{"compound": "the gas-phase dissociative ionization e⁻ + ZrCl(OH) → ZrCl⁺ + OH + 2 e⁻", "method": "CCSD(T)//ωB97X-D3(BJ)", "remark": "not checked against measurements; a ground state's spin is unsure", "thermodynamic energy threshold E_thr at 0 K [eV]": 12.32}
{"compound": "OH-terminated α-cristobalite SiO2(101) bearing 4.9 single Si–OH groups per square nanometer", "system": "C atom (in C4H10Al; bonded to 3 H and C; 1.5 Å above the adsorbate-free surface's top heavy atom) of the adsorbed product of the step O-H* + AlEt3 → O-AlEt2* + C2H6, at a coverage of 0.61/nm²", "method": "r2SCAN ΔSCF on r2SCAN+rVV10 geometries", "remark": "its lab check passed, but had no case like this; the product may have lower forms", "binding energy Eb of the carbon 1s level with respect to the vacuum level of the surface without adsorbates (calibrated to one measured line) [eV]": 289.46}
{"compound": "pristine TiN(100)", "system": "C atom (bonded to 2 H and 2 C) of intact adsorbed Si(nPr)Cl3, at a coverage of 0.86/nm²", "method": "r2SCAN ΔSCF on r2SCAN+rVV10 geometries", "remark": "not checked against measurements; at best metastable, as a reacted form is lower; a bond of the surface opens", "initial-state part of the C 1s shift (relative to C bonded to 2 H and 2 C in gaseous Si(nPr)Cl3, after adding the adsorbate-free surface's work function) [eV]": -0.41}
{"compound": "gaseous OsO", "system": "name: osmium monoxide", "method": "ωB97M-V//ωB97X-D3(BJ)", "remark": "not checked against measurements; a ground state's spin is unsure; spin-contaminated; lacks the spin-orbit correction", "adiabatic ionization energy (AIE) [eV]": 8.88, "vertical electron affinity [eV]": 1.51, "AEA [eV]": 2.05}
{"compound": "HfSiO4", "space_group": "I41/amd", "system": "N on O's site, charge +3, spin 1, about C1 symmetry, nucleus: O with 1 Si at 1.63 Å and 2 Hf at 2.10 to 2.34 Å, 2.69 Å from the atom with the most spin", "method": "DFT-HSE06", "remark": "this charge is never the stable one; a lower, rearranged state exists", "¹⁷O A-tensor eigenvalue of smallest magnitude [MHz]": -2.31, "¹⁷O HFC principal value Aii (second largest in magnitude) [MHz]": -2.39, "¹⁷O principal hyperfine coupling constant (largest in magnitude) [MHz]": -9.42, "core contribution to the ¹⁷O Fermi contact term [MHz]": 1.62}
{"compound": "amorphous Si3N4 with 4.3 NH2 and 4.3 NH per nm²", "system": "reaction N-H* + Ru(EtCp)2 → N-Ru(EtCp)* + EtCpH (Ru(EtCp)2 = bis(ethylcyclopentadienyl)ruthenium) at a full inhibitor layer of dichlorodimethylsilane (bound by SiMe2Cl2 + H* → SiC2H6Cl* + HCl; 2.6 per nm²), less one molecule per cell,, 1.16 nm² cell", "method": "ωB97M-V//r2SCAN+rVV10", "remark": "not checked against measurements; its edge-sharing tetrahedra may be unusually reactive; one patch of a glass that a learned potential made; the slab has a lower form", "transition-state energy relative to the separated reactants [eV]": 2.20, "activation energy from the adsorbed state [eV]": 3.28, "ETS(inhibited) − ETS(uninhibited), each at its best site [eV]": 0.21, "ΔE_rxn (separated reactants → adsorbed products) [eV]": 1.05, "energy of the separated products relative to the separated reactants [eV]": 1.99}
{"compound": "amorphous SiO2 film on amorphous InGaZnO4", "system": "O atom (bonded to 1 Si at 1.65 Å, 1 Ga at 1.96 Å and 1 Zn at 2.03 Å; 0.5 Å into the amorphous InGaZnO4 from the interface) in a stack", "method": "HSE06 ΔSCF", "remark": "atoms' shifts narrowly missed their lab check; one small model of the interface", "O 1s binding energy shift relative to the average inside the amorphous InGaZnO4 [eV]": 1.32}
{"compound": "elementary step CH2CH(CH2)O* + O* → CH2CH(CH)O* + OH* on Ir(111)", "method": "rev-vdW-DF2", "remark": "not checked against measurements", "reaction energy at infinite separation of the adsorbed species [eV]": 0.75}
{"compound": "OH-terminated amorphous Al2O3 (7.2 OH nm⁻²)", "system": "hexafluoroacetylacetone (enol) adsorbed, in-plane cell area 1.11 nm²", "method": "r2SCAN+rVV10", "remark": "one patch of a glass that a learned potential made; the slab has a lower form", "shortest distance from the molecule's O to the surface's Al [angstrom]": 1.91, "shortest distance from the molecule's H to the surface's O [angstrom]": 1.44, "shortest distance from the molecule's F to the surface's H [angstrom]": 2.06, "maximum fractional increase in the molecule's O-H bond length upon adsorption [%]": 4, "adsorbate net charge from Bader analysis [e]": -0.14}
{"compound": "a-SiO2 between two Mo(110) contacts (1.8 extra O/nm²)", "system": "Si atom (bonded to 4 O at 1.61 to 1.68 Å; 4.5 Å into the amorphous SiO2 from the electrode's outer plane) in a stack", "method": "DFT-r2SCAN", "remark": "one small model of the interface; the stack has a lower, rebuilt form", "Bader partial charge q of silicon (ground state) [e]": 3.33, "number of screening electrons drawn onto the core-hole atom in states within roughly 1 eV of the Fermi energy": 0.03}
{"compound": "bare Ru(0001) slab", "system": "reaction AlH3(NMe3) → AlH2(NMe3)* + H* (AlH3(NMe3) = trihydrido(trimethylamine)aluminium), in-plane cell area 1.01 nm²", "method": "rev-vdW-DF2//r2SCAN+rVV10", "remark": "not checked against measurements", "ΔE_rxn (separated reactants → adsorbed products) [eV]": -4.09}
{"compound": "zinc-blende GeSi", "system": "Ba_Ge", "method": "DFT-r2SCAN", "barium Bader net charge at a total defect charge of 0 [e]": 1.10, "barium Bader net charge at a total defect charge of -1 [e]": 1.14, "barium Bader net charge at a total defect charge of -2 [e]": 1.16}
{"compound": "interstitial H in amorphous In2O3", "system": "charge -1, with H bonded to In at 1.84 Å, In at 2.02 Å, In at 2.18 Å, and 2.36 Å from the nearest O", "method": "DFT-r2SCAN", "remark": "a learned potential made the glass; this method's wavenumbers just missed their lab check", "frequency of the highest harmonic H mode [1/cm]": 1608, "Bader charge on H [e]": -0.47}
{"compound": "tetragonal (P42/nmc) ZrO2", "system": "clamped to the polar phase's (101) plane at +3% biaxial strain, in its own lowest orientation", "method": "DFT-r2SCAN", "remark": "not checked against measurements; the tetragonal cell is distorted, and is tetragonal only on average", "average high-frequency dielectric constant ε∞": 4.97}
{"compound": "first transition state in the aqueous cleavage of the Si-N bond of Si(NHSiH3)(NH2)2-NHSiH3 (a cluster model of silicon nitride) by water", "system": "3 further explicit waters, in pure water, associative path; at this point: Si-O forms", "method": "B3LYP-D4/C-PCM", "interatomic distance r(Si-N) for the bond to the departing group [angstrom]": 1.737, "imaginary frequency magnitude [1/cm]": 117, "forming Si–O bond distance [angstrom]": 2.617, "∠(forming bond, bond to LG) [deg]": 175}
{"compound": "aqueous cleavage of the Si-O bond of Si(CH3)3-OSi(OH)3 (a cluster model of a silylated oxide or low-k film) by F⁻ with NH4⁺", "system": "associative reaction path, 1 M etchant as a preformed complex, 3 added explicit waters", "method": "LC-ωPBE-D3(BJ)/SMD//B3LYP-D4", "remark": "this method missed its lab check; the change with temperature is unreliable", "log10 k (Eyring, per bond, k in s⁻¹, 80 °C, 1 M preassociated etchant)": -3.0}
{"compound": "amorphous In-Ga-Zn-O (In:Ga:Zn = 10:1:1)", "system": "In atom (bonded to 6 O; 2.55 Å from the defect) at interstitial H (charge +1; as a hydroxyl; nearest metals In at 2.5 Å, In at 2.6 Å, Zn at 2.8 Å, In at 3.1 Å and Ga at 3.3 Å)", "method": "HSE06 on r2SCAN geometries", "remark": "such values missed their lab check, which had only other elements; a learned potential made the glass", "¹¹⁵In quadrupolar coupling constant C_Q [MHz]": 134}
{"compound": "melt-quenched amorphous InGaZnO4 (quench rate 270 K/ps)", "system": "H atom (neighbours Zn at 1.71 Å (which has 3 O), In at 1.94 Å (5 O); nearest O at 2.67 and 2.74 Å) at interstitial H (charge -1; as H on metal; nearest metals Zn at 1.7 Å, In at 1.9 Å, Ga at 2.9 Å, In at 3.1 Å and Ga at 3.5 Å)", "method": "DFT-r2SCAN", "remark": "such values missed their lab check, which had only other elements; a learned potential made the glass; usually not the lowest form at this charge; includes a lasting rearrangement of the glass", "²H quadrupole coupling constant C_Q [MHz]": 0.049, "electric field gradient asymmetry parameter": 0.48}
{"compound": "HfZrO4 (HZO)", "space_group": "Pc", "system": "W_Hf, spin state with total moment 2 μB for defect charge -2 and 1 μB for defect charge -3", "method": "DD-r2SCAN", "remark": "one charge is never the lowest (negative U)", "E(2-/3-) - E_VBM [eV]": 5.50, "E_CBM - E(2-/3-) [eV]": 0.83}
{"compound": "Dy2O3", "space_group": "Ia-3", "system": "interstitial Mo", "method": "DFT-HSE06", "remark": "a lower state may be missing; this method missed its lab check on levels", "0–0 transition energy for hole capture starting from charge state +2 [eV]": 2.83, "Franck–Condon shift for hole capture at charge +2 [eV]": 0.91, "mean phonon energy Eph for capture of a hole by the +2 charge state [meV]": 58, "Huang–Rhys factor S (lower bound, hole capture, q = +2)": 15.9, "ΔEb (classical, nonradiative hole capture, q = +2) [eV]": 1.01, "peak emission energy Eem for hole capture at charge +2 (if radiative) [eV]": 1.92}
{"compound": "isolated S adatom on clean Ta-terminated θ-TaN(0001)", "method": "rev-vdW-DF2", "distance to the closest Ta atom at the energetically most favorable site [angstrom]": 2.47, "adatom z coordinate at its ground-state site, with the clean surface's topmost atom at z = 0 [angstrom]": 1.77, "Bader charge q in the most favorable site [e]": -0.96, "adatom local spin magnetic moment, magnitude, by Hirshfeld analysis at the energetically most favorable site [Bohr magnetons]": 0.00}
{"compound": "Mo–O bond cleavage in MoO2(OH)-OMoO2OH (a cluster model of MoO3) by H2SO4 in aqueous solution", "system": "3 extra explicit H2O, [preassociated etchant] = 1 M, via initial coordination of the entering group to the metal", "method": "ωB97M-V/SMD//B3LYP-D4", "remark": "this method missed its lab check; rough, as its top isn't a saddle; the metal has fewer neighbors than in many solids, so may react far more easily than its film; the metal may hold too few waters; ωB97M-V's barriers on metals are below measured ones; forms with a further bridge, which can be much lower, were left out", "gas-phase electronic contribution to the activation free energy at 25 °C [kJ mol⁻¹]": 170.0, "implicit solvation contribution to the free energy barrier at 25 °C [kJ mol⁻¹]": -104.0, "zero-point component ΔE_ZPE of the Gibbs activation energy at 25 °C [kJ mol⁻¹]": -10.1, "thermal enthalpy term in the activation free energy at 25 °C [kJ mol⁻¹]": 2.8, "entropic contribution (−TΔS‡) to the Gibbs free energy of activation at 25 °C [kJ mol⁻¹]": -8.6}
{"compound": "CHCHC(CHC)CHC adsorbate on Co(0001)", "method": "r2SCAN+rVV10//rev-vdW-DF2", "remark": "the same calculation in rev-vdW-DF2 missed its lab check; its magnetic state may differ from rev-vdW-DF2's", "formation energy relative to CH4(g) and H2(g) [eV]": 9.28}
{"compound": "a-SiCN:H with 39 at.% H (modeled as Si36N22C28H54)", "system": "reaction Si-C + HBr → Si-Br + H-C of one molecule with one Si-C bond, at one 1.89 Å bond picked for a low transition state, with the attacked Si bonded to 1 H, 2 N and 1 C, and the leaving C to 1 H and 3 Si at angles of 99°, 112° and 124° to the bond", "method": "PBE0-D3(BJ) on r2SCAN+rVV10 geometries", "remark": "the glass is a bond-switching model", "calculated E_LUMO − E_HOMO at Γ for the starting cell without the molecule [eV]": 5.49, "calculated Γ-point band gap of the supercell in the pre-reaction complex [eV]": 5.50, "calculated band gap Eg of the simulation cell (Γ point, product) [eV]": 5.57}
{"compound": "amorphous indium-zinc oxide (5:1 In:Zn)", "system": "In atom (neighbours O at 2.05, 2.07, 2.09 and 2.11 Å; H at 1.93 Å; nearest metal Zn at 3.11 Å; 1.93 Å from the defect) at interstitial H (charge -1; as H on metal; nearest metals In at 1.9 Å, In at 2.3 Å, Zn at 2.6 Å, Zn at 2.9 Å and In at 3.2 Å)", "method": "HSE06 on r2SCAN geometries", "remark": "such values missed their lab check, which had only other elements; a learned potential made the glass; usually not the lowest form at this charge", "¹¹⁵In quadrupolar coupling constant C_Q [MHz]": 226, "electric field gradient asymmetry parameter": 0.38}
{"compound": "reaction Al(N(CH3)2)2(acac)* → Al(N(CH3)2)2* + acac* on Al-terminated RuAl(100)", "system": "acac: acetylacetonate", "method": "rev-vdW-DF2", "remark": "this method puts whole depositions too far uphill", "reaction energy at infinite separation of the adsorbed species [eV]": 0.91}
{"compound": "gaseous W(CO)5(NCMe)", "system": "name: (acetonitrile)pentacarbonyltungsten", "method": "ωB97X-D3(BJ)", "Hirshfeld atomic charge of W [e]": 0.03, "least positive net Hirshfeld charge on one coordinated CO [e]": -0.11, "max. signed Hirshfeld charge on one CO ligand [e]": -0.03, "Hirshfeld charge on the acetonitrile ligand [e]": 0.21}
{"compound": "amorphous indium-zinc oxide (1:2 In:Zn)", "system": "O atom (bonded to 1 In and 3 Zn; 3.10 Å from the defect) at an O vacancy (charge 0; the missing O was bonded to 1 In and 3 Zn; nearest metals In at 1.9 Å, Zn at 2.0 Å, Zn at 2.5 Å, Zn at 2.6 Å and Zn at 3.3 Å)", "method": "HSE06 on r2SCAN geometries", "remark": "such values missed their lab check; a learned potential made the glass; the structure isn't a minimum in HSE06; includes a lasting rearrangement of the glass", "¹⁷O C_Q [MHz]": 2.93}
{"compound": "a vacancy of O at the 180° domain wall on (11-20) in R3c LiNbO3", "system": "the Y wall, charge +2, defect at (0.25, 0.625, 0.875) of the non-polar parent's rhombohedral cell, one defect per 82 Å² of wall", "method": "HSE06 on r2SCAN+rVV10 geometries", "remark": "not checked against measurements; uncorrected for its images' field, which can attract the wall", "defect binding energy at the domain wall, where positive values favour binding [eV]": 0.072, "absolute value of the defect energy difference between the two domains [eV]": 0.035}
{"compound": "silicon oxycarbide (amorphous, 9 at% C, 0 at% H, model formula Si42C10O64)", "system": "reaction Si-C + H2O → Si-OH + H-C of one molecule with one Si-C bond, at one 2.05 Å bond picked for a low transition state, with the attacked Si bonded to 2 O and 2 C, and the leaving C to 4 Si at angles of 100°, 101° and 113° to the bond, in the product", "method": "r2SCAN+rVV10", "remark": "the glass is a bond-switching model", "r(Si_attacked–C_leaving) [angstrom]": 3.38, "interatomic distance from the attacked Si center to the O of the reacting molecule [angstrom]": 1.64, "distance between the O of the molecule and the transferred H [angstrom]": 3.89, "r(leaving C···transferred H) [angstrom]": 1.10}
{"compound": "H atom elimination from SiHBr3 upon gas-phase electron capture to leave the SiBr3⁻ anion", "method": "PBE0-D3(BJ)//ωB97X-D3(BJ)", "remark": "not checked against measurements", "thermodynamic energy threshold E_thr at 0 K [eV]": 0.53}
{"compound": "amorphous indium-gallium oxide (3:1 In:Ga)", "system": "O atom (bonded to 3 In; 3.64 Å from the defect) at an O vacancy (charge 0; the missing O was bonded to 3 In and 1 Ga; nearest metals In at 1.9 Å, In at 2.2 Å, In at 2.5 Å, Ga at 3.1 Å and Ga at 3.5 Å)", "method": "HSE06 on r2SCAN geometries", "remark": "such values missed their lab check; a learned potential made the glass; it may ionize in a larger cell; includes a lasting rearrangement of the glass", "¹⁷O C_Q [MHz]": 4.42}